Simulation summary

RhZrMg₂ in F-43m by PBEsol => density of states within about 0.4 eV of the Fermi level 0.867 states/eV per atom
Zn₃MgBa₄Ge₄ in Imm2 by r2SCAN+D3(BJ)-ATM (remark: doubtful: it includes the strain energy of another functional's geometry) => energy of formation -0.57 eV/atom
Ge in P43212, Sn substituting for Ge (site 1 of 2), 1 in 48 by r2SCAN+rVV10 (remark: doubtful: it includes the strain energy of another functional's geometry) => substitution energy 0.33 eV
Pb₂Be₂PAs₃ in C2 by N12-SX => calculated band gap 0.55 eV
Lu2C3N6 in R32, P substituting for N, 1 in 24 by HSE06 => lattice constant a 6.300 Å, lattice constant c 14.91 Å, mean distance from the doped site to its nearest neighbour 1.669 Å, change in volume per atom 0.744 %
V₂Te₃, tellurium-site bismuth (site 1 of 3) in a sheet, x_Bi = 16.7% by BEEF-vdW => density of states within about 0.4 eV of the Fermi level 0.630 states/eV per atom
(110) Ru₅TaSi₄ surface in P4/mmm, 8.2 Å slab by HSE06 => density of states within about 0.2 eV of the Fermi level 0.269 states/eV per atom
(001) Au₂BaSiSe₄ surface in I222, 8.2 Å slab by TM => electron affinity 3.62 eV